Computed values

At the ωB97M-V/SMD//B3LYP-D4 with no outer waters level, aqueous [Hf(C2O4)(OH)(H2O)4]⁺ (pentagonal bipyramidal, singlet, ligand bound by 2 carboxyl O; ligand, in any protonation state: oxalate) shows an intrinsic atomic orbital partial charge on hafnium of 1.77 e, a net IAO partial charge on the bound oxalate of -1.31 e, an average IAO charge per water ligand of 0.22 e, a hydroxide ligand IAO charge of -0.34 e and a most positive H atomic charge (IAO) of 0.452 e.
According to ωB97M-V/SMD//B3LYP-D4 with no outer waters, aqueous [Hf(C2H5O2)(OH)5]²⁻ (octahedral, singlet, ligand bound by 1 alcohol O, protonated at alcohol O; ligand, in any protonation state: ethylene glycol) has an intrinsic atomic orbital partial charge on hafnium of 1.59 e, an intrinsic atomic orbital charge on the ethylene glycol ligand of -0.63 e, a mean IAO charge of the hydroxo ligands of -0.59 e and a most positive H atomic charge (IAO) of 0.375 e.